With r2SCAN with HSE06 band edges, we obtain for the H interstitial (H_i) in Cs2PtC2 in P-3m1 a (+/0) level relative to the valence band maximum of 0.50 eV, a (+/0) level's depth below the conduction band minimum of 1.43 eV, a (0/-) level relative to the valence band maximum of 1.32 eV and a (0/-) level's depth below the conduction band minimum of 0.61 eV.
Calculations on N on O's site in CaGeO3 in P-1 (site 2i at 0.2 0.98 0.38) with r2SCAN with HSE06 band edges (remark: further charges may be stable) yield a (0/-) level relative to the valence band maximum of 2.35 eV and a (0/-) level's depth below the conduction band minimum of 2.87 eV.
With r2SCAN with HSE06 band edges, we obtain for a Mg atom occupying a Cu lattice site (MgCu) in CuInW2O8 in C2/c (remark: further charges may be stable) a (+/0) level relative to the valence band maximum of 1.61 eV and a (+/0) level's depth below the conduction band minimum of 0.07 eV.
Calculations on Dy on Cd's site in Cd3SiO5 in P4/nmm (site 4d at 0 0 0) with r2SCAN with HSE06 band edges (remark: further charges may be stable; 4f levels left out) yield a (+/0) level relative to the valence band maximum of 2.50 eV and a (+/0) level's depth below the conduction band minimum of 0.02 eV.